Calculated properties

manganese(II) nitride (space group R3̄c, No. 167) | DFT-r2SCAN | shear modulus: 69.3 GPa | Young's modulus: 171 GPa | Poisson ratio: 0.23 | density: 5.96 g/cm³ | hydrostatic bulk modulus: 106 GPa | universal anisotropy index: 0.09
Ti₆C₂N (space group P4₂/mnm, No. 136) | DFT-r2SCAN | field gradient Vzz (C): 0.56 ×10²¹ V/m² | field gradient's asymmetry (C): 0.10 | field gradient Vzz (N): -0.47 ×10²¹ V/m² | field gradient's asymmetry (N): 0.84 | quadrupole coupling size (N): 0.234 MHz | highest NQR line (N): 0.225 MHz
TiSnO₄ (space group I4₁md, No. 109) | r2SCAN shifted to the HSE06 gap | onset of direct absorption at 1 per μm: 4.12 eV | calculated onset above band gap: 0.68 eV | onset of direct absorption at 10 per μm: 4.65 eV | direct absorption at 589 nm: 0.00 per μm | efficiency of an ideal solar cell 0.5 μm thick by direct absorption: 0.0 %
Ba₄Sn₉Bi₃ (space group P6₃/mmc, No. 194) | DFT-r2SCAN | nearest neighbours (Sn–Sn): 3.00 Å | nearest neighbours (Sn–Bi): 3.41 Å | nearest neighbours (Ba–Sn): 3.60 Å | nearest neighbours (Ba–Bi): 3.70 Å
Cs₂CeHoSe₄ (space group P3̄m1, No. 164) | r2SCAN+rVV10 | effective density of valence states at 300 K: 1.1e+21 per cm³ | distance to the next valence band of its spin: 1.59 eV | distance to the valence top of the other spin: 1.53 eV
Mg₂Pd₃Zn₄ (space group C2/m, No. 12) | DFT-r2SCAN | electrons per atom (filled shells, Pd 4d): 9.6 | band centre from the Fermi level (filled shells, Pd 4d): -3.25 eV | electrons per atom (filled shells, Zn 3d): 10 | band centre from the Fermi level (filled shells, Zn 3d): -7.52 eV
Zr₃CTe (space group Cmcm, No. 63) | DFT-r2SCAN | field gradient Vzz (C): -0.51 ×10²¹ V/m² | field gradient's asymmetry (C): 0.19 | field gradient Vzz (Te): -11.6 ×10²¹ V/m² | field gradient's asymmetry (Te): 0.13
ScPd₄In (space group C2/m, No. 12) | DFT-r2SCAN | quadrupole coupling size (In): 36.8 MHz | highest NQR line (In): 6.14 MHz